First-principles data

When SrNiSn4 (Cmcm) is calculated with DFT-r2SCAN, the minimum Ni–Sn interatomic distance is 2.56 Å, the closest Sn–Sn contact distance is 3.00 Å and the minimum Sr–Sn interatomic distance is 3.37 Å.
When NbRuGa (P6₃/mmc) is calculated with DFT-r2SCAN, the minimum Ru–Ga interatomic distance is 2.56 Å and the closest Nb–Nb contact distance is 2.67 Å.
When TbCoSn2 (P-1) is calculated with DFT-r2SCAN, the minimum Co–Sn interatomic distance is 2.45 Å and the minimum Tb–Co interatomic distance is 3.18 Å.
We ran r²SCAN+rVV10 on Ag₂CdBr₂Cl₂ (Pmn2₁) and found that its minimum Cd–Cl interatomic distance is 2.50 Å, its minimum Ag–Cl interatomic distance is 2.53 Å and its minimum Cd–Br interatomic distance is 2.57 Å.
We ran DFT-r2SCAN on La₃PdSi₂ (Pnma) and found that its minimum Pd–Si interatomic distance is 2.63 Å and its minimum La–Pd interatomic distance is 3.05 Å.
When LaY₂In₂ (P4/mbm) is calculated with DFT-r2SCAN, the closest In–In contact distance is 3.08 Å, the minimum Y–In interatomic distance is 3.17 Å and the minimum La–In interatomic distance is 3.52 Å.
We ran DFT-r2SCAN on SrAu₂ZnGa₂ (P-3m1) and found that its minimum Au–Ga interatomic distance is 2.55 Å, its minimum Au–Zn interatomic distance is 2.86 Å and its minimum Sr–Ga interatomic distance is 3.36 Å.
When Nb₂WMn (Fm-3m) is calculated with DFT-r2SCAN, the minimum Nb–Mn interatomic distance is 2.76 Å and the minimum Nb–W interatomic distance is 2.76 Å.
We ran r²SCAN+rVV10 on La₆AsSe₂S₃ (C2/m) and found that its minimum La–S interatomic distance is 2.92 Å, its minimum La–As interatomic distance is 3.01 Å and its minimum La–Se interatomic distance is 3.05 Å.
When Cs₃GaU₃S₈ (R-3m) is calculated with r²SCAN+rVV10, the minimum U–S interatomic distance is 2.70 Å, the minimum Ga–S interatomic distance is 2.88 Å and the minimum Cs–S interatomic distance is 3.45 Å.
When TiRu₄Si₃ (Pmmm) is calculated with DFT-r2SCAN, the minimum Ru–Si interatomic distance is 2.50 Å and the minimum Ti–Ru interatomic distance is 2.56 Å.
We ran r²SCAN+rVV10 on Bi₂IrSe₄Cl (C2/m) and found that its minimum Ir–Se interatomic distance is 2.51 Å, its minimum Bi–Se interatomic distance is 2.78 Å and its minimum Bi–Cl interatomic distance is 3.06 Å.